a bilayer of SnSSe (S-Sn-Se from the bottom) on PtSe2 in AbC CaB stacking, sites lettered from the bottom, anions in capitals, strained to a common lattice | rev-vdW-DF2 (remark: not checked against measurements) | potential step (top vacuum minus bottom vacuum): 366.5 mV
the reaction IrO(chd)* → Ir(chd)* + O* on Ir(111), chd: 1,3-cyclohexadiene | harmonic transition-state theory on RPBE//rev-vdW-DF2 (remark: an adsorbate's ring lies on the surface, and has nearly left its metal) | log10(kf/s⁻¹) at 200 °C: 13.0 | log10(kf/s⁻¹) at 300 °C: 13.1 | log10(kf/s⁻¹) at 400 °C: 13.1
bimolecular gas-phase insertion step SiHCl + RhCl3 → Rh(SiHCl2)Cl2 | r²SCAN-D4//ωB97X-D3(BJ) (remark: the same calculation in ωB97M-V missed its lab check on activation energies; a ground state's spin is unsure) | H(TS) − ΣH(isolated starting reactants) at 298 K for step 2 of 2 on the singlet path: -379.8 kJ/mol
a-SiO2 functionalized with OH at 4.1 groups/nm², Cl atom (in Cl3Nb; bonded to Nb; accepting an H bond from O; Cl-Nb 2.37 Å) of the adsorbed product of the step O-H* + O-NbCl4* → (O)2NbCl3* + HCl (earlier: NbCl5 binds at O-H and loses Cl as HCl), areal coverage of 0.69 per square nanometer | r²SCAN ΔSCF on r²SCAN+rVV10 geometries (remark: its lab check passed, but had no case like this; one small patch, and a learned potential made the glass; the surface is metastable, as it has a lower form; the product may have lower forms) | Cl 2p3/2 BE (vs. E_vac of the adsorbate-free surface, one-point calibration to experiment): 204.71 eV
chlorine interstitial defect in a-In-Ga-O, In/Ga = 1/1, charge -1, as a chloride ion, with Cl bonded to In at 2.46 Å, In at 2.66 Å | DFT-r2SCAN (remark: a learned potential made the glass) | highest harmonic vibrational frequency of the defect atoms (host fixed): 275 cm^-1 | Bader effective charge of that Cl: -0.65 e
C-type yttria, Zr at the Y position paired with an Y monovacancy (Zr_Y–V_Y), charge -2, on the Y site with 6 O at 2.28 Å and the Y site with 6 O at 2.25 to 2.33 Å, atom: Zr with 6 O at 1.99 to 2.29 Å, part of the defect | r²SCAN ΔSCF (remark: such values missed their lab check, which had only other elements) | Zr 3d XPS chemical shift vs. Zr on the Y site (q = +1): -1.08 eV | initial-state Zr 3d binding-energy shift with respect to the Zr_Y defect with charge +1: -1.10 eV | final-state contribution to the Zr 3d core-level shift relative to Zr on the Y site in charge state +1: 0.02 eV
o-hafnia (space group Pca2_1), C at the O position paired with an O monovacancy (C_O–V_O), q = +2, 3-coordinate O site, point group C1 | HSE06 at r²SCAN's lattice | carbon–oxygen bond distance in the defect center: 1.495 Å
the reaction Ru(chd)* → Ru* + chd* on Al/Ru-terminated RuAl(110), chd: 1,3-cyclohexadiene | rev-vdW-DF2 (remark: this method puts whole depositions too far uphill) | reaction energy relative to isolated adsorbed species, without coadsorbate interactions: 0.25 eV
intermetallic ScAl (space group Pm-3m), randomly distributed substitutional Sc on Al sites, 6.1 per 100 lattice sites, i.e. 12% of the Al sublattice, ferromagnetic initialization, static lattice, directionally averaged | LDA + Kubo-Greenwood on PBEsol geometries (remark: relaxed without spin) | single-spin-channel residual resistivity ρ0 (spin parallel to the initial magnetisation): 290 μΩ-cm | residual electrical resistivity of the down-spin subband alone (initial moments taken as spin up): 290 μΩ-cm
gaseous Ru(CO)4(py), name: tetracarbonyl(pyridine)ruthenium | binary-encounter-Bethe (BEB) theory on G0W0 levels//ωB97X-D3(BJ) (remark: not checked against measurements) | total electron ionization cross section at 8 eV: 0.187 Å² | total electron ionization cross section at 10 eV: 1.11 Å² | total electron ionization cross section at 12 eV: 2.43 Å² | total electron ionization cross section at 15 eV: 4.77 Å² | total electron ionization cross section at 20 eV: 10.9 Å² | total electron ionization cross section at 30 eV: 20.5 Å²
diamond cubic silicon (space group Fd-3m), Zn substitutional paired with interstitial Co (Zn_Si–Co_i), lowest-energy configuration for each charge state | DFT-r2SCAN (remark: the spin is unsure) | lowest principal elastic dipole moment at charge 0 (positive sign: defect expands the lattice): -3.9 eV | middle principal value of the elastic dipole tensor Pij at q = 0 (positive = expands the crystal): 2.3 eV | highest principal component of the elastic dipole tensor, P_max (charge state 0, positive for expansion of the host): 6.2 eV
Si0.5Ge0.5(100)-(2×1), with one Cl on each dimer atom, etch step (*Si)GeCl3 + H(g) → *Si• + GeHCl3(g) (H• breaking the last Ge-Si back bond, from the Ge side; once the site has reacted with 2 Cl2), at a site with one Ge that starts bonded to Cl at 2.18, Cl at 2.18, Cl at 2.20, Cl at 2.77 and Si at 2.53 Å, whose 2.53 Å bond breaks, 1.22 nm² cell | HSE06-D3(BJ)//r²SCAN+rVV10 (remark: not checked against measurements; includes the strain of a crowded layer; one random arrangement of the alloy) | energy change on adsorption of the intact reactant (negative if bound): -0.02 eV | reaction energy from separated reactants to separated products at the most favorable site found: -3.11 eV
rhenium (space group P6_3/mmc), interstitial N (N_i), p(N2) = 1 bar, compound formation neglected | DFT-r2SCAN (remark: this method missed its lab check on heats of solution) | log₁₀ ceq (dissolved N atoms per host atom, T = 100 °C): -7.4 | log₁₀ ceq (dissolved N atoms per host atom, T = 400 °C): -6.2 | log₁₀ ceq (dissolved N atoms per host atom, T = 800 °C): -5.5
reaction Cu(dmap)2* → Cu(dmap)* + dmap* on Al-terminated θ-CuAl2(001) precovered with 5.5 C2H5 per nm², 1.83 nm² cell, dmap: 1-dimethylamino-2-propoxide | r²SCAN+rVV10//rev-vdW-DF2 (remark: the same calculation in rev-vdW-DF2 missed its lab check on clean surfaces' barriers; the surface itself rearranges; the layer rearranges into a higher form than its reference, and a lower one may exist; an adsorbed state may be short-lived; it may split as it lands) | activation barrier relative to the adsorbed reactant: 0.83 eV
Ga3AlP4 (gallium aluminum phosphide) (space group P-43m), Si at the Al position (Si_Al), ordered compound, μi set to the pure elements | rev-vdW-DF2 with HSE06 band edges (remark: not checked against measurements) | defect formation energy with EF halfway between the VBM and CBM: 1.18 eV | favoured charge state with the Fermi energy at the middle of the band gap: 1 e
bare θ-TaN(0001), ending in Ta, surface Ta atom (bonded to 3 N, and to 2 O and Cl of the adsorbate; level with the adsorbate-free surface's top heavy atom) beside reacted MoO2Cl2 (split into ClMo (on Ta), 2 × O (on Ta) and Cl (on Ta)), coverage 1.12 per nm² | r²SCAN+rVV10 (remark: the surface is metastable, as it has a lower form; other products may be lower) | smallest bonded Ta–N distance: 2.22 Å | longest Ta–N bond length: 2.23 Å | bond length between surface Ta and adsorbate O: 2.08 Å | bond length between surface Ta and adsorbate Cl: 2.52 Å
dissociation of adsorbed BH3 to adsorbed BH2 and H on Mo(110) with 2.3 preadsorbed acetylacetonate ligands per nm², 1.75 nm² cell, acac: acetylacetonate | harmonic transition-state theory on optB88-vdW//rev-vdW-DF2 (remark: the same calculation in rev-vdW-DF2 missed its lab check on clean surfaces' barriers; the layer has a lower arrangement that the search missed; the barrier may be too high, as the path starts above the reactants' lowest state) | log10(kf/s⁻¹) at 200 °C: 7.5 | log10(kf/s⁻¹) at 300 °C: 8.6 | log10(kf/s⁻¹) at 400 °C: 9.3
wurtzite ZnO(10-10) fluorinated to 11.9 F/nm², surface F atom (bonded to 3 Zn; 1.2 Å below the adsorbate-free surface's top heavy atom; one of 2 alike) beside reacted HBr (split into Br (on Zn) and H (on O)), areal coverage of 0.75 per square nanometer | HSE06 ΔSCF on r²SCAN+rVV10 geometries (remark: its lab check passed, but had no case like this; the surface is metastable, as it has a lower form; other products may be lower) | F 1s BE (vs. E_vac of the adsorbate-free surface, one-point calibration to experiment): 691.35 eV
cuprite copper(I) oxide, interstitial H (H_i), spin magnetic moments of 0 and 1 μB in charge states +1 and 0, respectively, metastable in charge state 0 | DFT-HSE06 (remark: such energies were too low in their lab check) | vertical optical transition energy for electron ionization at q = 0: 1.38 eV | vertical emission energy for recombination of a valence band hole with the defect in charge state 0: 0.65 eV
anatase TiO2(001) hydroxylated to 4.7 terminal OH groups/nm², O atom (in C6H18N3O3Ti; bonded to 2 O) of the adsorbed product of the step O-Ti(NMe2)3* + O3 → O-Ti(NMe2)2(NMeCH2-OOOH)* (earlier: Ti(NMe2)4 binds at O-H and loses NMe2 as HNMe2), areal coverage of 0.78 per square nanometer | r²SCAN on r²SCAN+rVV10 geometries (remark: the real surface's full reconstruction is left out; the product may have lower forms; less sure, as electrons probably drifted into a level that the hole pulls down) | net Bader charge of the core-ionized oxygen atom, core-hole charge included: 0.01 e | core-hole-induced increase in the adsorbate's Bader electron count (overestimates CT): 0.15
decomposition of adsorbed Al(CH3)2F to adsorbed Al(CH3)F and adsorbed CH3 on the Pt(111) surface | r²SCAN+rVV10//rev-vdW-DF2 (remark: the same calculation in rev-vdW-DF2 missed its lab check; further bonds break past the saddle) | transition-state energy relative to the gas-phase reactant: -2.83 eV
Zn4SeS3 (space group P-43m), Sn at the S position (Sn_S), ordered alloy, at the chemical-potential limit that minimizes the defect formation energy, μ_Sn = 0 eV and μ_S = -1.97 eV referenced to the elements | r²SCAN with HSE06 band edges (remark: not checked against measurements) | E_form at the VBM (q = +2): 0.56 eV | E_form at the VBM (q = +1): 1.30 eV | E_form at the VBM (q = 0): 2.57 eV | E_form at the VBM (q = -1): 4.76 eV | E_form at the VBM (q = -2): 7.55 eV | defect formation energy with EF halfway between the VBM and CBM: 2.57 eV
α-Al2O3 (space group R-3c), F on O's site next to Zr on Al's site, charge +1, spin 1/2, about C1 symmetry, nucleus: F with 2 Al at 1.79 to 1.98 Å and 1 Zr at 2.12 Å, part of the defect, 2.12 Å from the atom with the most spin | DFT-HSE06 (remark: in a test radical the isotropic part was over 25% off the all-electron value) | ¹⁹F principal hyperfine coupling constant (smallest in magnitude): 91.1 MHz | intermediate-magnitude principal value of the ¹⁹F hyperfine tensor: 92.3 MHz | principal value of A(¹⁹F) with the largest magnitude: 264 MHz | core-polarization contribution to the isotropic ¹⁹F hyperfine constant: -31.0 MHz
single Zn_Si substitution 0.3 Å below the Si-terminated (021) surface of C49-TiSi2, cell axes ordered a < c < b | r²SCAN+rVV10 on rescaled rev-vdW-DF2 geometries (remark: the same calculation in rev-vdW-DF2 missed its lab check on pure metals; the real surface would probably be partly covered by its own adatoms) | formation energy of substitutional Zn on the Si site (referenced to the elemental solids): 0.48 eV | segregation energy ΔE_seg referenced to a like site 5.1 Å beneath the surface (negative values favour this site): -0.01 eV